Calculated properties

Q: What does DFT-r2SCAN give for Cr6PdPtN2 (#225) ([001]–[110] shear strain: +6.75%) (remark: doubtful)?
A: The mean distance to the nearest neighbour is 2.049 Å, the shortest distance from Pt to its first shell of neighbours is 2.628 Å and the longest distance from Pt to its first shell of neighbours is 2.756 Å.

Q: What does DFT-r2SCAN give for In2Ga2P3Sb (#160) (at the lattice parameters of In2Ga2As3Sb)?
A: The mean distance to the nearest neighbour is 2.552 Å and the mean distance from the P site to its 4 nearest neighbours is 2.584 Å.